Simulation summary

We ran v2-sregTM on a neutral Ag-on-Cl antisite defect (5-fold site) in CsAgCl₃ (I4/mmm, no. 139) (40-site supercell) and found that its density of states N(E) averaged over approximately E_F ± 0.4 eV is 0.253 states/eV per atom.
When a neutral Ba vacancy in BaMg₄GeSi₂ (P4/mmm, no. 123) (32-site supercell) is calculated with r²SCAN+D3(BJ)-ATM, the density of states N(E) averaged over approximately E_F ± 0.4 eV is 0.216 states/eV per atom.
We ran DFT-PBEsol on a Pb dopant on a Mg site in MgPt₅P (P4/mmm, no. 123) (1/4 substitution) and found that its density of states N(E) averaged over approximately E_F ± 0.4 eV is 0.324 states/eV per atom.
When neutral interstitial Sn in ordered Sn₀.₄Si₀.₂Ge₀.₄ (P1, no. 1) (30-site supercell) is calculated with optB88-vdW, the density of states N(E) averaged over approximately E_F ± 0.4 eV is 0.188 states/eV per atom.
We ran optB86b-vdW on Se substituting for S (3-fold site) in Bi3S4 (R-3m) (1 in 16) and found that its density of states N(E) averaged over approximately E_F ± 0.4 eV is 0.333 states/eV per atom.
We ran DFT-r2SCAN on Cu substituting for Pd (5-fold site) in LaPd2SbP (Cmme) (1 in 12) and found that its density of states N(E) averaged over approximately E_F ± 0.4 eV is 0.384 states/eV per atom.
We ran DFT-PBEsol on a W dopant on a Ta site (next to 12 Co and 4 Ta) in TiTa₃Co₈ (P-4m2, no. 115) (1/6 substitution) and found that its density of states N(E) averaged over approximately E_F ± 0.4 eV is 1.424 states/eV per atom, its spin polarization near E_F is -10.65 %, its total spin magnetic moment of the cell is 4.915 μ_B and its maximum local spin moment is 0.377 μ_B.
When Ti2Ru3Ir3Al4 (Imm2) is calculated with DFT-PBEsol, the density of states N(E) averaged over approximately E_F ± 0.4 eV is 0.275 states/eV per atom.
We ran HSEsol on a Nb dopant on a Ta site (next to 4 Co and 8 Ru) in Ta₂Ru₅Co (P4/mmm, no. 123) (x_Nb = 12.5%) and found that its density of states N(E) averaged over approximately E_F ± 0.4 eV is 0.805 states/eV per atom.
We ran DFT-HSE06 on a Br dopant on a Te site in PtSeTe (C2/m, no. 12) (1/12 substitution) and found that its density of states N(E) averaged over approximately E_F ± 0.4 eV is 0.275 states/eV per atom.
We ran DFT (LDA) on a neutral Mo vacancy (13-fold site) in Hf₅Mo₅Ge₆ (P321, no. 150) (32-site supercell) and found that its density of states N(E) averaged over approximately E_F ± 0.4 eV is 0.660 states/eV per atom.
We ran DFT-HSE06 on MgLaPdSi₂ (I-4m2, no. 119) and found that its density of states N(E) averaged over approximately E_F ± 0.4 eV is 0.213 states/eV per atom.